DFT results

| Formula | Symmetry | Functional | Density of states within about 0.2 eV of the Fermi level [states/eV per atom] |
|---|---|---|---|
| Nb<sub>3</sub>W<sub>2</sub>Mo | P2/m, #10 | DFT-r2SCAN | 0.617 |